First-principles data

formula & symmetry & system & theory & remark & result \\
\hline
monoclinic CoC₄N₂H₈O₄ & C2/m & 2D sheet, 1 layer & HSE06+D3 & - & geometric thickness (center to center of the outermost atoms) 2.675 Å; unit-cell parameter a 5.452 Å; cell length b 7.738 Å \\
L12 PdCu₃ & - & - & WC & - & electronic DOS in a window of about ±0.4 eV centered on the Fermi energy 0.396 states/eV per atom \\
tetragonal TaIr₈ & I4/mmm & (110) surface plane, 11.6 Å film & GGA-PBEsol & - & vacuum work function 5.35 eV \\
tetragonal EuFCl & P4/nmm & (100) surface plane, 4.0 Å film & GGA-PBEsol & - & IP 2.99 eV \\
monoclinic LiMg₃Rh₄Zn₄ & Cm & - & HSE & doubtful: it includes the strain energy of another functional's geometry & ΔEf -0.48 eV per atom \\
rhombohedral K₃ScCl₆ & R3̄ & Y_Sc, 1 in 4 & HSE & - & computed width of the largest electronic gap close to EF 5.815 eV; computed highest occupied to lowest unoccupied eigenvalue gap 5.815 eV \\
tetragonal CrNiN₂ & I4̄2d & - & GGA-PBEsol & doubtful & electronic DOS in a window of about ±0.2 eV centered on the Fermi energy 0.517 states/eV per atom; spin polarisation of the electronic states near the Fermi level 34.58 %; largest on-site spin moment 0.672 μB \\
Cs2KIrO6 & Fm-3m & S substituting for O, 1 in 24 & r²SCAN & - & average distance from the dopant atom to the nearest neighboring atom 2.472 Å; relative change in mean atomic volume 4.609 % \\
InSn2Te3 & P-3m1 & (11-20) surface, 4.4 Å film & PET-OMAD-S (machine-learned potential) & - & E_surf 0.25 J m-2 \\
NbAu2 & P6/mmm & Al substituting for Nb, 1 in 9 & HSE & - & electronic DOS in a window of about ±0.4 eV centered on the Fermi energy 0.354 states/eV per atom \\
CsMnVCl6 & P312 & (11-20) surface, 6.3 Å film & r2SCAN+rVV10 & - & EA 5.01 eV \\
orthorhombic NiV₂O₆ & Amm2 & (010) surface plane, 10.7 Å film & HSEsol & - & EA 5.98 eV \\
ScNbSi & I4/mmm & neutral Sc-on-Nb antisite, 30-atom cell, from the pure elements & r2SCAN+rVV10 & doubtful: it includes the strain energy of another functional's geometry & formation energy E_f 0.11 eV \\
monoclinic ordered In₀.₂₅Ga₀.₇₅Se & Cm & 2D sheet, 1 layer & HSE06+D3 & - & energy of cleavage 0.19 J m-2 \\
Ca3Pd9B2Ge & P-3 & Cd substituting for Ca (12-fold site), 1 in 9 & r²SCAN & - & electronic DOS in a window of about ±0.4 eV centered on the Fermi energy 0.323 states/eV per atom \\
triclinic ordered Hg₀.₅Zn₀.₅Se & P1 & neutral Zn_Hg (site 1 of 2), 32-atom cell, from the pure elements & PET-OMAD-S (machine-learned potential) & - & formation energy E_f -0.90 eV \\